- low-density amorphous InGaZnO4 (5.24 g/cm³), In atom (with a share of the trapped electrons; neighbours O at 2.12, 2.14 and 2.34 Å; nearest metal Zn at 2.82 Å; 1.46 Å from the defect) at an O vacancy (charge 0; the missing O was bonded to 2 In and 2 Zn; nearest metals In at 1.5 Å, Zn at 2.3 Å, In at 2.3 Å, Zn at 3.3 Å and Ga at 3.4 Å): r2SCAN meta-GGA (remark: not checked against measurements; a learned potential made the glass; with the core hole its sign may differ) initial-state In 1s binding-energy shift (relative to its element's mean in the defect-free film) 0.64 eV, initial-state In 1s binding-energy shift (relative to the same atom without the defect) 0.12 eV